Computed values

[rev-vdW-DF2] α-cristobalite SiO2(101) surface with 4.9 single silanol groups per nm², band of the antisymmetric Si-O stretch of O bonded to Mg and two Si (mixed with the bend of OH bonded to Si; 2 modes per cell) at the reacting site before the step Mg-O-H* + HfCl4 → Mg-O-HfCl3* + HCl (earlier: MgCp2 binds at O-H and loses Cp as CpH, then H2O replaces the grafted group's Cp with OH, releasing CpH), supercell cross-section 1.6 nm² (remark: other bonds also changed, which the equation doesn't show): mean length of the stretching bonds = 1.672 Å